Calculated properties

| Compound | Case | Functional | Remark | ¹⁷O NMR quadrupolar coupling parameter C_Q [MHz] |
|---|---|---|---|---|
| InGaZnO$_4$ (amorphous, low density, 5.53 g/cm³) | O atom (bonded to 1 In, 1 Ga and 2 Zn at 1.87 to 2.21 Å), defect-free, quenched sample 4 | r²SCAN with semicore states | such values missed their lab check; a learned potential made the glass | -2.01 |